DFT results

- TaNbIr4 (P1): PET-OMat-S (machine-learned potential) mixing energy relative to TaIr2 and NbIr2 in the C2/m structure -0.291 meV per atom